With r2SCAN, we obtain for Bi2Sb2SeSTe4 (Cm, monoclinic) a formation energy from the elements of -0.24 eV per atom.

Calculations on ordered Hg0.2Zn0.8S (R3m, rhombohedral) with PBEsol+D3(BJ) (remark: doubtful: it includes the strain energy of another functional's geometry) yield a formation energy from the elements of -0.66 eV per atom.

Calculations on ordered BaSe0.25S0.75 (Pm-3m, cubic) with PBEsol+D3 yield a formation energy from the elements of -2.15 eV per atom.

Calculations on CaCo2S4 (Fd-3m, cubic) with LDA yield a formation energy from the elements of -0.88 eV per atom.

With vdW-DF-cx, we obtain for InGa2AlO6 (R3, rhombohedral) (remark: doubtful: it includes the strain energy of another functional's geometry) a formation energy from the elements of -2.16 eV per atom.

With LDA, we obtain for Al3InO6 (R3) a formation energy from the elements of -2.94 eV per atom.

Calculations on zinc blende Si0.5Ge0.5 with LDA yield a formation energy from the elements of 0.01 eV per atom.

Calculations on rock salt CaS with PBEsol yield a formation energy from the elements of -2.23 eV per atom. When it is measured, the formation enthalpy is -482 kJ/mol, or -2.5 eV/atom (cubic).

Calculations on La2NbCrGe6 (P-3m1, trigonal) with r2SCAN (remark: doubtful: it includes the strain energy of another functional's geometry) yield a formation energy from the elements of -0.53 eV per atom.

With SevenNet-0 (machine-learned potential), we obtain for Ba2RuSnO6 (Fm-3m, cubic) a formation energy from the elements of -1.96 eV per atom.

Calculations on Pb3SiGe4 (P-43m, cubic) with PBE yield a formation energy from the elements of 0.24 eV per atom.

Calculations on Co3Pt2Cu3 (P-4m2) with PBEsol yield a formation energy from the elements of 0.00 eV per atom.

Calculations on InSb with PBE yield a formation energy from the elements of -0.12 eV per atom. Experimentally, it has a formation enthalpy of -30.5 kJ/mol, or -0.158 eV/atom (zincblende, 300 K).

Calculations on a sheet of GaTeCl (Pnnm) (1 layer) with PBE+D3 (remark: doubtful: it includes the strain energy of another functional's geometry) yield a formation energy from the elements of -0.71 eV per atom.

Calculations on Al5AsSbP3 (Pm, monoclinic) with PBE (remark: doubtful: it includes the strain energy of another functional's geometry) yield a formation energy from the elements of -0.48 eV per atom.

Calculations on rock salt ZrN (Fm-3m, cubic) with PBE+rVV10L (remark: doubtful: it includes the strain energy of another functional's geometry) yield a formation energy from the elements of -1.86 eV per atom. In experiments on it, the formation enthalpy is -365.3 kJ/mol, or -1.8928 eV/atom (298.15 K).